First-principles data

| formula | system | theory | remark | result |
|---|---|---|---|---|
| a-Si₃N₄ with 4.3 NH₂/nm² and 4.3 NH/nm² | reaction [C2H3O2]* + Mo(NtBu)2(NMe2)2 → NMe2* + [C2H3O2]Mo(NtBu)2(NMe2) (Mo(NtBu)2(NMe2)2 = bis(tert-butylimido)bis(dimethylamido)molybdenum) at a full inhibitor layer of acetic acid (bound by AcOH + NH2* → C2H3O2* + NH3; 4.3 per nm²), cell footprint 1.16 nm² | ωB97M-V//r²SCAN+rVV10 | not checked against measurements; its edge-sharing tetrahedra may be unusually reactive; one patch of a glass that a learned potential made; other bonds change too; the slab has a lower form | ΔE_rxn (separated reactants → adsorbed products) 0.39 eV; ΔE, separated reactants → separated products 1.31 eV |
| the reaction AlCpI2* → AlCpI* + I* on Al/Sc-terminated Al3Sc(111) | - | RPBE//rev-vdW-DF2 | this method puts whole depositions too far uphill | reaction energy E_rxn, non-interacting separate adsorbates -0.28 eV |
| bare TiSi₂ (C54) (001) | reaction C5H13O2Si* → C3H7* + C2H6O2Si* at a full inhibitor layer of trimethoxy(propyl)silane (bound by Si(nPr)(OMe)3 → SiC5H13O2* + CH3O*; 1.3 per nm²), cell footprint 1.57 nm² | rev-vdW-DF2//r²SCAN+rVV10 | r2SCAN+rVV10 missed its lab check on layers' densities and losses; other bonds change too; the products may lie far above their lowest places; the slab has a lower form | reaction energy ΔE, products in the adsorbed state 0.97 eV |
| bare TiN(100) | reaction [C6H13S]* + MoO2Cl2 → Cl* + [C6H13S]MoO2Cl at a full inhibitor layer of hexanethiol (bound by HexSH → C6H13S* + ½ H2; 5.6 per nm²), less one molecule per cell,, 1.78 nm² cell | rev-vdW-DF2//r²SCAN+rVV10 | not checked against measurements | ΔE, separated reactants → separated products 0.22 eV |